First-principles data

PBEsol on HSE06 geometries run on wurtzite aluminium nitride, Be_Al-Li_Al complex, charge -1, spin 1, about C1 symmetry, nucleus: Al with 4 N at 1.87 to 1.91 Å, 4.58 Å from the atom with the most spin (remark: the isotropic part lacks core polarization) finished: ²⁷Al isotropic hyperfine coupling constant = -9.10 MHz, ²⁷Al dipolar hyperfine coupling b (A_∥ = a_iso + 2b) = 0.36 MHz